Calculated properties

Crystal, Case, Functional, Remark, Adsorption energy (negative if bound) [eV]
H2O(ads) on Ru(0001) with an initial acetylacetonate coverage of 2.5 per nm², "1.59 nm² cell, acac: acetylacetonate", rev-vdW-DF2, this method missed its lab check on clean surfaces, -1.31